Relaxed structures from a DFT study of Ni on Ga's site at the Ga core of the Lomer edge dislocation in GaAs (F-43m)

They can include metastable forms and reference structures, such as a clean host or a free molecule. Learned potentials proposed many of the starting structures, and made any amorphous part.

The defect in the dipole's cell (As280Ga279Ni, net moment 1 μB), relaxed in r2SCAN:
560
Lattice="19.9079 -20.1493 -2.0116 19.9108 20.1493 1.9971 0 0 16.0337" pbc="T T T"
Ga 19.948 -18.003 -0.007
As 22.04 -16.565 -0.009
As 18.072 -16.511 -0.008
Ga 24.429 -12.282 -0.009
Ga 20.439 -12.248 -0.008
Ga 16.546 -12.14 -0.007
Ga 12.633 -11.976 -0.006
As 26.507 -10.881 -0.01
As 18.532 -10.752 -0.007
As 22.452 -10.811 -0.009
As 10.619 -10.668 -0.005
As 14.639 -10.676 -0.007
Ga 8.637 -6.668 -0.004
Ga 12.607 -6.667 -0.007
Ga 16.513 -6.557 -0.007
Ga 20.366 -6.472 -0.008
Ga 24.377 -6.468 -0.01
Ga 28.468 -6.379 -0.011
Ga 32.583 -6.381 -0.012
As 10.625 -5.356 -0.005
As 6.73 -5.219 -0.003
As 14.518 -5.216 -0.008
As 18.364 -5.028 -0.007
As 22.32 -5.029 -0.008
As 26.357 -4.976 -0.01
As 34.695 -4.977 -0.012
As 30.526 -4.856 -0.011
Ga 9.422 -1.23 -0.005
Ga 11.891 -1.21 -0.006
Ga 5.561 -0.818 -0.001
Ni 15.56 -0.803 -0.002
Ga 19.643 -0.763 -0.006
Ga 1.544 -0.742 0
Ga 23.712 -0.705 -0.009
Ga 37.324 -0.699 -0.014
Ga 27.813 -0.622 -0.01
Ga 33.232 -0.621 -0.012
As 16.154 -2.132 1.868
As 19.554 -19.405 1.997
Ga 18.29 -15.095 1.997
Ga 22.255 -15.141 1.996
As 20.327 -13.672 1.996
As 24.342 -13.736 1.995
As 16.476 -13.517 1.998
Ga 18.533 -9.358 1.998
Ga 22.454 -9.366 1.995
Ga 26.498 -9.392 1.995
Ga 10.621 -9.324 1.999
Ga 14.633 -9.33 1.997
As 8.61 -8.012 2
As 12.633 -8.009 1.997
As 16.582 -7.929 1.997
As 20.473 -7.898 1.996
As 24.464 -7.928 1.995
As 28.511 -7.876 1.994
Ga 10.632 -4.024 1.999
Ga 6.853 -3.855 2
Ga 14.424 -3.814 1.965
Ga 18.134 -3.615 2.001
Ga 22.129 -3.599 1.996
Ga 26.22 -3.52 1.994
Ga 34.832 -3.522 1.992
Ga 30.526 -3.362 1.993
As 8.808 -2.507 1.999
As 12.454 -2.498 1.997
As 5.125 -2.211 2.002
As 20.048 -2.161 1.996
As 24.058 -2.12 1.995
As 36.994 -2.119 1.991
As 28.223 -2.024 1.994
As 32.829 -2.024 1.992
Ga 8.179 1.92 2.003
Ga 12.994 1.919 1.972
Ga 17.124 2.045 1.981
Ga 4.051 2.1 2.004
Ga 21.182 2.131 1.992
Ga 25.126 2.202 1.995
Ga 35.922 2.206 1.99
Ga 28.792 2.679 1.994
Ga 32.259 2.683 1.992
As 10.585 3.126 2.006
As 6.233 3.47 2.002
As 14.968 3.456 2
As 19.067 3.534 1.976
As 23.06 3.627 1.994
As 26.768 3.93 1.993
As 34.282 3.934 1.991
As 30.524 4.278 1.993
Ga 8.594 7.723 2.002
Ga 12.629 7.713 1.999
Ga 16.707 7.856 1.997
Ga 20.697 7.888 1.996
Ga 24.596 8.005 1.995
Ga 28.514 8.174 1.993
As 10.614 9.243 2.001
As 14.628 9.259 1.999
As 18.686 9.329 1.998
As 22.606 9.387 1.996
As 26.504 9.471 1.994
Ga 24.647 13.586 1.995
Ga 16.766 13.677 1.999
Ga 20.776 13.671 1.997
As 18.825 15.12 1.998
As 22.788 15.111 1.997
Ga 15.682 -0.842 3.945
Ga 19.949 -18.003 4.001
As 22.042 -16.565 4
As 18.073 -16.511 4.001
Ga 24.429 -12.282 4
Ga 20.439 -12.248 4.001
Ga 16.546 -12.139 4.002
Ga 12.633 -11.976 4.002
As 26.508 -10.881 4
As 18.532 -10.752 4.002
As 22.452 -10.811 4
As 10.619 -10.668 4.003
As 14.639 -10.675 4.002
Ga 8.638 -6.669 4.003
Ga 12.616 -6.65 3.989
Ga 16.502 -6.557 4
Ga 20.37 -6.474 3.999
Ga 24.378 -6.468 3.999
Ga 28.469 -6.378 3.998
Ga 32.584 -6.381 3.997
As 10.623 -5.355 4.002
As 6.73 -5.221 4.003
As 14.525 -5.19 3.979
As 18.36 -5.035 3.999
As 22.321 -5.028 4.001
As 26.357 -4.975 3.998
As 34.695 -4.978 3.996
As 30.527 -4.856 3.997
Ga 9.405 -1.229 4.005
Ga 11.84 -1.225 4.005
Ga 5.555 -0.819 4.008
Ga 1.541 -0.743 4.008
Ga 19.691 -0.75 3.994
Ga 23.728 -0.701 3.999
Ga 37.324 -0.699 3.995
Ga 27.819 -0.622 3.998
Ga 33.233 -0.621 3.996
As 7.75 0.532 4.005
As 13.487 0.54 3.979
As 3.676 0.695 4.008
As 17.552 0.687 4.004
As 21.586 0.739 4
As 25.623 0.816 4
As 35.43 0.818 3.994
As 29.284 1.342 3.998
As 31.772 1.346 3.996
Ga 10.6 4.641 4.009
Ga 6.398 4.912 4.007
Ga 14.823 4.901 4
Ga 18.865 4.974 3.989
Ga 22.847 5.044 3.998
Ga 26.68 5.304 3.997
Ga 34.372 5.308 3.995
Ga 30.526 5.579 3.997
As 8.572 6.221 4.008
As 12.644 6.21 4.005
As 16.79 6.4 4
As 20.799 6.451 3.992
As 24.662 6.625 3.997
As 28.516 6.839 3.997
As 32.535 6.839 3.996
Ga 10.616 10.746 4.005
Ga 14.642 10.75 4.003
Ga 18.688 10.776 4.002
Ga 22.611 10.784 4
Ga 26.517 10.818 3.998
As 16.679 12.215 4.003
As 20.671 12.245 4.001
As 24.563 12.215 3.999
As 12.631 12.271 4.004
Ga 22.986 16.524 4.001
Ga 19.015 16.552 4.002
As 21.096 18.001 4.001
As 19.554 -19.405 6.005
Ga 18.291 -15.095 6.005
Ga 22.256 -15.141 6.004
As 20.327 -13.672 6.005
As 24.344 -13.737 6.003
As 16.476 -13.516 6.007
Ga 18.531 -9.356 6.005
Ga 22.453 -9.365 6.004
Ga 26.497 -9.391 6.003
Ga 10.624 -9.317 6.002
Ga 14.628 -9.327 6.005
As 8.608 -8.012 6.008
As 12.635 -7.997 5.998
As 16.578 -7.927 6.004
As 20.471 -7.897 6.004
As 24.463 -7.927 6.003
As 28.511 -7.875 6.002
Ga 10.618 -4.024 6.008
Ga 6.846 -3.861 6.009
Ga 14.393 -3.856 6.001
Ga 18.159 -3.625 6.002
Ga 22.13 -3.596 6.004
Ga 26.221 -3.52 6.002
Ga 34.831 -3.522 6.001
Ga 30.526 -3.362 6.001
As 8.793 -2.509 6.006
As 12.443 -2.508 6.005
As 5.121 -2.213 6.011
As 16.114 -2.207 5.989
As 20.049 -2.149 6.004
As 24.059 -2.118 6.004
As 36.993 -2.119 5.999
As 28.224 -2.024 6.002
As 32.829 -2.024 6
Ga 8.184 1.913 6.01
Ga 13.052 1.899 5.997
Ga 4.053 2.099 6.012
Ga 17.171 2.09 6.007
Ga 21.191 2.139 6.004
Ga 25.131 2.204 6.004
Ga 35.923 2.207 5.999
Ga 28.794 2.68 6.002
Ga 32.261 2.684 6.001
As 10.612 3.106 6.007
As 6.238 3.468 6.01
As 14.989 3.463 6.007
As 19.094 3.572 6.006
As 23.067 3.632 6.005
As 26.772 3.933 6.003
As 34.283 3.935 6
As 30.526 4.279 6.001
Ga 8.595 7.722 6.012
Ga 12.63 7.714 6.008
Ga 16.709 7.855 6.005
Ga 20.695 7.882 6
Ga 24.596 8.004 6.002
Ga 28.514 8.174 6.001
As 10.615 9.242 6.009
As 14.63 9.259 6.007
As 18.687 9.328 6.005
As 22.604 9.383 6.001
As 26.503 9.471 6.002
Ga 24.647 13.584 6.004
Ga 16.766 13.676 6.008
Ga 20.776 13.67 6.006
As 18.825 15.119 6.006
As 22.788 15.11 6.005
Ga 19.949 -18.004 8.009
As 22.042 -16.565 8.008
As 18.073 -16.512 8.009
Ga 24.429 -12.283 8.007
Ga 20.438 -12.247 8.009
Ga 16.544 -12.138 8.01
Ga 12.631 -11.974 8.011
As 26.508 -10.881 8.005
As 22.451 -10.811 8.007
As 10.623 -10.658 8.012
As 14.637 -10.673 8.01
As 18.53 -10.75 8.01
Ga 8.635 -6.671 8.013
Ga 12.603 -6.665 8.01
Ga 16.5 -6.559 8.01
Ga 20.368 -6.474 8.009
Ga 24.377 -6.467 8.007
Ga 28.468 -6.378 8.006
Ga 32.583 -6.381 8.005
As 10.617 -5.357 8.012
As 6.727 -5.224 8.013
As 14.508 -5.216 8.009
As 18.356 -5.033 8.009
As 22.319 -5.026 8.008
As 26.357 -4.975 8.007
As 34.695 -4.978 8.005
As 30.526 -4.856 8.006
Ga 9.4 -1.235 8.012
Ga 11.836 -1.238 8.012
Ga 5.554 -0.821 8.015
Ga 15.677 -0.823 8.01
Ga 1.541 -0.743 8.016
Ga 19.692 -0.747 8.01
Ga 23.729 -0.7 8.008
Ga 37.324 -0.699 8.003
Ga 27.819 -0.622 8.007
Ga 33.233 -0.621 8.005
As 7.75 0.531 8.014
As 13.483 0.53 8.011
As 3.676 0.694 8.016
As 17.555 0.69 8.011
As 21.587 0.741 8.009
As 25.624 0.816 8.008
As 35.43 0.818 8.003
As 29.285 1.342 8.006
As 31.772 1.346 8.005
Ga 10.612 4.629 8.013
Ga 6.401 4.911 8.014
Ga 14.826 4.903 8.012
Ga 18.88 4.998 8.012
Ga 22.852 5.048 8.009
Ga 26.683 5.307 8.007
Ga 34.373 5.308 8.004
Ga 30.527 5.579 8.005
As 8.579 6.214 8.013
As 12.648 6.21 8.013
As 16.793 6.404 8.012
As 20.811 6.466 8.011
As 24.666 6.628 8.008
As 28.519 6.842 8.007
As 32.536 6.84 8.005
Ga 10.616 10.746 8.013
Ga 14.643 10.749 8.012
Ga 18.688 10.773 8.011
Ga 22.607 10.777 8.009
Ga 26.516 10.817 8.006
As 16.679 12.214 8.012
As 20.671 12.243 8.01
As 24.56 12.211 8.007
As 12.632 12.271 8.013
Ga 22.983 16.524 8.009
Ga 19.013 16.551 8.01
As 21.094 18 8.009
As 19.554 -19.405 10.014
Ga 18.29 -15.095 10.013
Ga 22.255 -15.141 10.012
As 20.326 -13.672 10.012
As 24.342 -13.736 10.011
As 16.475 -13.516 10.014
Ga 18.531 -9.356 10.014
Ga 22.453 -9.365 10.011
Ga 26.498 -9.392 10.01
Ga 10.624 -9.317 10.021
Ga 14.629 -9.327 10.015
As 8.609 -8.011 10.019
As 12.635 -7.998 10.022
As 16.579 -7.927 10.015
As 20.471 -7.897 10.013
As 24.463 -7.928 10.01
As 28.511 -7.875 10.01
Ga 10.619 -4.024 10.017
Ga 6.846 -3.861 10.018
Ga 14.394 -3.857 10.017
Ga 18.158 -3.625 10.018
Ga 22.13 -3.596 10.013
Ga 26.221 -3.52 10.011
Ga 34.831 -3.522 10.009
Ga 30.526 -3.362 10.01
As 8.793 -2.509 10.017
As 12.444 -2.509 10.019
As 5.121 -2.213 10.019
As 16.114 -2.207 10.03
As 20.049 -2.149 10.016
As 24.059 -2.119 10.012
As 36.993 -2.119 10.007
As 28.224 -2.024 10.011
As 32.829 -2.024 10.009
Ga 8.184 1.913 10.018
Ga 13.051 1.899 10.026
Ga 4.053 2.099 10.02
Ga 17.171 2.088 10.015
Ga 21.191 2.138 10.015
Ga 25.131 2.204 10.013
Ga 35.923 2.207 10.007
Ga 28.794 2.68 10.01
Ga 32.261 2.683 10.009
As 10.611 3.106 10.018
As 6.238 3.467 10.018
As 14.989 3.462 10.018
As 19.093 3.571 10.018
As 23.067 3.632 10.014
As 26.772 3.932 10.011
As 34.283 3.934 10.008
As 30.526 4.279 10.009
Ga 8.595 7.722 10.015
Ga 12.63 7.714 10.017
Ga 16.709 7.855 10.018
Ga 20.695 7.882 10.022
Ga 24.597 8.004 10.013
Ga 28.518 8.181 10.01
As 10.615 9.242 10.017
As 14.63 9.259 10.017
As 18.687 9.328 10.018
As 22.605 9.384 10.018
As 26.504 9.472 10.012
Ga 24.644 13.583 10.012
Ga 16.766 13.676 10.016
Ga 20.774 13.669 10.014
As 18.824 15.119 10.014
As 22.786 15.11 10.013
Ga 19.948 -18.003 12.018
As 22.04 -16.565 12.017
As 18.071 -16.511 12.017
Ga 24.428 -12.282 12.015
Ga 20.439 -12.248 12.016
Ga 16.545 -12.139 12.018
Ga 12.632 -11.975 12.02
As 26.507 -10.881 12.014
As 18.531 -10.752 12.018
As 22.451 -10.811 12.015
As 10.619 -10.667 12.02
As 14.639 -10.675 12.018
Ga 8.639 -6.669 12.024
Ga 12.616 -6.651 12.03
Ga 16.503 -6.557 12.02
Ga 20.369 -6.474 12.018
Ga 24.378 -6.469 12.015
Ga 28.468 -6.379 12.014
Ga 32.583 -6.381 12.014
As 10.623 -5.356 12.022
As 6.733 -5.219 12.026
As 14.525 -5.192 12.039
As 18.36 -5.034 12.021
As 22.321 -5.029 12.016
As 26.357 -4.975 12.015
As 34.695 -4.978 12.013
As 30.526 -4.856 12.014
Ga 9.406 -1.229 12.018
Ga 11.841 -1.226 12.019
Ga 5.555 -0.819 12.022
Ga 19.69 -0.75 12.026
Ga 1.541 -0.743 12.024
Ga 23.728 -0.701 12.017
Ga 37.324 -0.699 12.011
Ga 27.818 -0.622 12.015
Ga 33.233 -0.621 12.013
As 7.749 0.532 12.023
As 13.486 0.541 12.044
As 3.676 0.695 12.024
As 17.551 0.685 12.019
As 21.585 0.739 12.019
As 25.623 0.816 12.017
As 35.43 0.818 12.011
As 29.284 1.341 12.014
As 31.772 1.346 12.013
Ga 10.599 4.641 12.016
Ga 6.397 4.912 12.022
Ga 14.822 4.901 12.024
Ga 18.865 4.973 12.035
Ga 22.847 5.044 12.021
Ga 26.681 5.306 12.015
Ga 34.372 5.308 12.012
Ga 30.526 5.579 12.014
As 8.572 6.221 12.018
As 12.644 6.21 12.021
As 16.79 6.399 12.024
As 20.799 6.45 12.03
As 24.662 6.626 12.018
As 28.517 6.842 12.013
As 32.535 6.84 12.012
Ga 10.616 10.746 12.021
Ga 14.642 10.75 12.021
Ga 18.688 10.776 12.021
Ga 22.612 10.785 12.019
Ga 26.518 10.818 12.017
As 16.679 12.215 12.02
As 20.671 12.246 12.019
As 24.564 12.216 12.018
As 12.631 12.271 12.021
Ga 22.983 16.524 12.017
Ga 19.013 16.551 12.019
As 21.094 18 12.018
Ga 15.68 -0.846 12.075
As 19.555 -19.405 14.022
Ga 18.29 -15.095 14.021
Ga 22.254 -15.141 14.021
As 20.326 -13.671 14.021
As 24.341 -13.735 14.02
As 16.476 -13.517 14.023
Ga 18.532 -9.358 14.022
Ga 22.454 -9.366 14.02
Ga 26.498 -9.392 14.019
Ga 10.621 -9.324 14.025
Ga 14.633 -9.329 14.023
As 8.61 -8.012 14.027
As 12.632 -8.009 14.024
As 16.582 -7.929 14.023
As 20.473 -7.898 14.022
As 24.463 -7.928 14.019
As 28.511 -7.875 14.019
Ga 10.635 -4.024 14.025
Ga 6.854 -3.853 14.03
Ga 18.131 -3.613 14.019
Ga 22.128 -3.599 14.02
Ga 26.22 -3.521 14.02
Ga 34.832 -3.521 14.017
Ga 30.526 -3.362 14.019
As 8.81 -2.507 14.024
As 12.455 -2.499 14.026
As 5.125 -2.21 14.028
As 20.047 -2.161 14.024
As 24.057 -2.12 14.021
As 36.994 -2.119 14.016
As 28.222 -2.024 14.02
As 32.829 -2.024 14.017
Ga 8.179 1.919 14.025
Ga 12.988 1.92 14.049
Ga 17.121 2.042 14.042
Ga 4.051 2.1 14.028
Ga 21.182 2.131 14.027
Ga 25.126 2.203 14.021
Ga 35.922 2.207 14.015
Ga 28.792 2.68 14.018
Ga 32.259 2.684 14.018
As 10.584 3.127 14.019
As 6.233 3.47 14.027
As 14.966 3.454 14.025
As 19.066 3.531 14.047
As 23.06 3.627 14.025
As 26.768 3.931 14.019
As 34.281 3.934 14.017
As 30.524 4.279 14.018
Ga 8.594 7.723 14.025
Ga 12.628 7.713 14.026
Ga 16.707 7.856 14.026
Ga 20.697 7.888 14.025
Ga 24.597 8.005 14.021
Ga 28.514 8.175 14.018
As 10.614 9.243 14.025
As 14.628 9.259 14.025
As 18.686 9.329 14.025
As 22.606 9.387 14.022
As 26.504 9.471 14.021
Ga 24.649 13.588 14.023
Ga 16.766 13.677 14.024
Ga 20.776 13.671 14.023
As 18.825 15.12 14.023
As 22.789 15.111 14.022
Ga 14.426 -3.815 14.051
As 16.151 -2.13 14.156
As 7.763 0.533 16.031
As 13.529 0.584 16.026
As 17.423 0.555 16.031
As 3.681 0.695 16.033
As 21.554 0.726 16.026
As 25.611 0.813 16.025
As 35.43 0.818 16.019
As 29.281 1.342 16.022
As 31.769 1.345 16.022
Ga 10.596 4.642 16.03
Ga 6.396 4.913 16.031
Ga 14.823 4.897 16.029
Ga 18.872 4.988 16.028
Ga 22.848 5.047 16.026
Ga 26.68 5.305 16.023
Ga 34.372 5.308 16.021
Ga 30.526 5.579 16.022
As 8.57 6.223 16.03
As 12.644 6.209 16.029
As 16.789 6.401 16.028
As 20.804 6.459 16.027
As 24.663 6.626 16.025
As 28.517 6.839 16.023
As 32.535 6.839 16.021
Ga 10.616 10.746 16.03
Ga 14.642 10.75 16.029
Ga 18.687 10.777 16.028
Ga 22.611 10.784 16.026
Ga 26.517 10.818 16.025
As 16.678 12.216 16.029
As 20.671 12.246 16.027
As 24.563 12.215 16.025
As 12.631 12.271 16.029
Ga 22.986 16.525 16.026
Ga 19.015 16.552 16.027
As 21.096 18.001 16.026
